Simulation summary

A (1 0 2) slab of Cu2BeSnSe4 in I-4, no. 82 (2 Se termination above Cu2BeSnSe, from the bulk band edges) was studied in r2SCAN, where its electron affinity equals 4.9 eV. A (0 0 1) slab of tetragonal Sr2CoOsO6 (Sr2O2 termination above CoOsO4) was studied in r2SCAN, where its work function equals 2.9 eV. Within HSE06, Sn on In's site next to a vacancy of O in bixbyite In2O3 in Ia-3 is found to have a net spin moment (charge +3) of 0 μB and a net spin moment (charge +1) of 0 μB. A neutral phosphorus vacancy defect (VP) in CaCuP2O7 in P21/c, no. 14 (Wyckoff position 4e at (0.33, 0.2, 0.01), P-rich limit) was studied in r2SCAN, where its unrelaxed formation energy equals 15.82 eV and its change of net moment equals 1 μB. A (0 0 1) slab of Zr5NbC5 in C2/m, no. 12 (half a plane of Zr termination above ZrC) was studied in r2SCAN, where its work function equals 2.8 eV. A cadmium vacancy defect (VCd) in Rb2Cd(SeO3)2 in R-3m, no. 166 was studied in r2SCAN with HSE06 band edges (remark: further charges may be stable), where its unpaired electrons (charge +3) equals 1, its unpaired electrons (charge +2) equals 0.00, its unpaired electrons (charge -1) equals 1 and its unpaired electrons (charge -2) equals 0.00. Within HSE06, Zr migration by the interstitial mechanism in HfO2 (monoclinic, charge +4) (remark: this method missed its lab check) is found to have a migration barrier (along [1 0 0]) of 2.29 eV. A neutral zinc vacancy defect (VZn) in defect chalcopyrite ZnIn2Se4 (Zn-rich) was studied in r2SCAN+rVV10, where its formation energy equals 3.7 eV.